DFT results

Crystal & System & Functional & Shortest nonbonded distance from adsorbate H to surface Mg [Å] \\
\hline
RuCp2 adsorbed on bare MgO(100) & coverage 0.71 per nm², intact & r2SCAN+rVV10 & 2.98 \\